Se substituting for O (site 2 of 5) in coesite (SiO2) in C2/c (1 in 16) was studied in HSE06, where its a-axis length equals 7.277 angstrom, its b lattice parameter equals 12.54 angstrom, its c lattice constant equals 7.219 angstrom, its average distance from the dopant site to its 2 nearest neighbors equals 2.186 angstrom and its per-atom volume change ΔV/V0 equals 5.561 %. A slab cut parallel to the (110) plane of SrCaSn (thickness ≈ 11 Å, Pb substituted for the outermost Ca) was studied in TASK, where its valence band maximum below the vacuum level equals 3.32 eV. Within optB88-vdW, PdAuAg in C2 is found to have a near-Fermi-level density of states (DOS, window half-width ≈ 0.2 eV) of 0.326 states/eV per atom. Within HSE06, the neutral point defect V_Ta (6-fold site) in Ta3InB2 in P63/mmc (simulation box of 36 atoms) is found to have a near-Fermi-level density of states (DOS, window half-width ≈ 0.4 eV) of 0.278 states/eV per atom. Within PBEsol, the (11-20) surface of ordered LaTe0.75S0.25 in R-3m (film thickness 6.5 Å) is found to have a surface energy of 0.83 J m⁻². Within HISS, the point defect N_P in a sheet of P2WO8 (substituted fraction x = 1/6) is found to have a theoretical largest gap near EF of 3.554 eV and a theoretical energy of the lowest unoccupied state relative to the highest occupied state of 3.554 eV. The (110) surface of WCr8 in I4/mmm (film thickness 12.1 Å) was studied in PET-OMat-S (machine-learned potential), where its surface energy equals 3.20 J m⁻². The point defect Bi_Mg (site 3 of 3) in Mg3Cd3S5Se in Pm (substituted fraction x = 1/6) was studied in PBEsol, where its energy of substitution equals 3.85 eV. A slab cut parallel to the (100) plane of Pd7Cu5 (film thickness ca. 7 Å, Miller–Bravais indices {10-10} in the underlying hexagonal lattice) was studied in LDA, where its vacuum work function equals 5.41 eV. Within HSE06, RbAgZnS2 in Cmme is found to have a formation energy of -0.84 eV per atom. Within HSE06, the point defect Cu_Pd (5-fold site) in Y2Pd3ZnSi4 in P-4m2 (substituted fraction x = 1/12) is found to have a near-Fermi-level density of states (DOS, window half-width ≈ 0.4 eV) of 0.275 states/eV per atom. Within PET-OMat-S (machine-learned potential), CoNi3Cu3 in Imm2 is found to have a formation energy of 0.05 eV per atom.